Calculations on NF3 adsorbed on hydroxylated wurtzite ZnO(0001), with 5.6 bridging OH per nm² (coverage 0.92 per nm², reacted: split into NO (with O from the surface, on O) and 3 × F (on Zn), 3 F-N bonds opened) with rev-vdW-DF2//r2SCAN+rVV10 (remark: not checked against measurements; the slab has an unscreened polarization field; other products may be lower) yield a reactive adsorption energy relative to the gas-phase molecule (negative = exothermic) of -5.75 eV.
Calculations on HBr adsorbed on AlN(0001) with OH on 3/4 of the top Al atoms and H2O on the remaining 1/4 (coverage 1.00 per nm², reacted: split into Br (unbound) and H (on O), 1 Br-H bond opened) with rev-vdW-DF2//r2SCAN+rVV10 (remark: not checked against measurements; the slab has an unscreened polarization field; the surface is metastable, as it has a lower form; other products may be lower) yield a reactive adsorption energy relative to the gas-phase molecule (negative = exothermic) of -1.05 eV.
With HSE06-D3//r2SCAN+rVV10, we obtain for GaAs(110) with one OH on each top Ga and one H on each top As, with adsorbed CO (coverage 0.74 per nm², reacted: CHO2 (with OH from the surface, on Ga)) (remark: not checked against measurements; the surface is metastable, as it has a lower form; other products may be lower) a reactive adsorption energy relative to the gas-phase molecule (negative = exothermic) of -1.12 eV.
With rev-vdW-DF2//r2SCAN+rVV10, we obtain for Ti(NMe2)4 adsorbed on fluorinated rutile TiO2(110), with 5.2 terminal F and 5.2 bridging F per nm² (coverage 0.87 per nm², reacted: its Ti on 2 F, rearranged, and in the adsorbate 1 N-N bond formed) (remark: not checked against measurements; electrons probably enter the slab's conduction band, so it's sensitive to the cell and method; depends on the slab's thickness; the surface is metastable, as it has a lower form; other products may be lower) a reactive adsorption energy relative to the gas-phase molecule (negative = exothermic) of -2.59 eV.
Calculations on EtSH adsorbed on bare monoclinic ZrO2(001) (coverage 0.93 per nm², reacted: split into C2H5S (on Zr) and H (on O), 1 S-H bond opened) with ωB97M-V//r2SCAN+rVV10 (remark: not checked against measurements; the surface is metastable, as it has a lower form; other products may be lower) yield a reactive adsorption energy relative to the gas-phase molecule (negative = exothermic) of -2.06 eV.
Calculations on H2O2 on clean Al(111) (coverage 0.91 per nm², reacted: split into OH2 (on Al) and O (on Al), 1 O-O and 1 O-H bonds opened and 1 O-H bond formed) with r2SCAN+rVV10 (remark: this method missed its lab check) yield a reactive adsorption energy relative to the gas-phase molecule (negative = exothermic) of -6.32 eV.
With HSE06-D3//r2SCAN+rVV10, we obtain for bare m-HfO2(-111) with adsorbed NbCl5 (coverage 0.76 per nm², reacted: split into NbCl4 (on Hf and O) and Cl (on Hf), 1 Nb-Cl bond opened) (remark: not checked against measurements; other products may be lower) a reactive adsorption energy relative to the gas-phase molecule (negative = exothermic) of -4.04 eV.
With HSE06-D3//r2SCAN+rVV10, we obtain for HfCp(NMe2)3 adsorbed on hydroxylated β-Ga2O3(010), with 5.8 terminal OH and 5.8 bridging OH per nm² (coverage 0.73 per nm², reacted: HfC11H25N3 (with H2 from the surface, on O)) (remark: not checked against measurements; other products may be lower) a reactive adsorption energy relative to the gas-phase molecule (negative = exothermic) of -2.49 eV.